{"compound": "otherwise clean Si0.5Ge0.5(001)-2×1, strained to the lattice of Si (−2.0%)", "system": "reaction SbH* → Sb* + H* (decomposition of an adsorbed fragment; the group's H moves to a surface Ge atom that is bonded to its site) bridging neighbouring atoms of two dimers in one row (Si and Si), 2.36 nm² cell", "method": "r2SCAN+rVV10", "remark": "not checked against measurements; one random arrangement of the alloy; the reference surface relaxed to a lower form", "ΔrE [eV]": -0.14, "best-site reaction energy to the product, among the sites sampled [eV]": -0.34}
{"compound": "cleavage of SiHCl3* into SiHCl2* + Cl* on a NbSi2(10-12) slab terminated by Si and pre-covered by 3.9 N(CH3)2 per nm²", "system": "supercell area of 1.53 nm²", "method": "harmonic transition-state theory on RPBE//rev-vdW-DF2", "remark": "the barrier may be too low, as DFT didn't follow the whole path; the reactant is unbound in this method, so this means little", "log10 of the forward rate constant in s⁻¹ at 200 °C": -8.4, "log10 of the forward rate constant in s⁻¹ at 300 °C": -4.7, "log10 of the forward rate constant in s⁻¹ at 400 °C": -2.1}
{"compound": "amorphous Ga2O3", "system": "O atom (bonded to 3 Ga; 2.50 Å from the defect) at an O vacancy with one H 2.4 Å away (charge -1; as H on metal; the missing O was bonded to 4 Ga; the metals nearest to the vacant site are Ga at 1.2 Å, Ga at 1.5 Å, Ga at 3.2 Å, Ga at 3.4 Å and Ga at 3.4 Å)", "method": "LAK on r2SCAN geometries", "remark": "such values missed their lab check; a learned potential made the glass; metals trap two of the electrons", "¹⁷O quadrupolar coupling constant C_Q [MHz]": 5.48}
{"compound": "exchange reaction WBr5(g) + SiH(CH3)3(g) → WHBr4(g) + SiBr(CH3)3(g)", "method": "ωB97M-V//ωB97X-D3(BJ)", "remark": "not checked against measurements; strong spin-orbit coupling is left out", "Δ‡H at 298 K (doublet PES, referenced to separated reactants) [kJ mol⁻¹]": 12.0}